Calculated properties

ωB97X-D3(BJ) predicts that the gas-phase oxidative addition MoCp(CO)(NO) + H2O → MoHCp(OH)(CO)(NO) has a O-H distance (broken bond, in the product) of 3.49 Å, a O-H Mayer bond order (broken bond, in the product) of 0.00, a Mo-O distance (new bond in the product) of 2.03 Å, a Mo-O Mayer bond order (new bond in the product) of 0.98, a Mo-H distance (new bond in the product) of 1.70 Å and a Mo-H Mayer bond order (new bond in the product) of 0.79.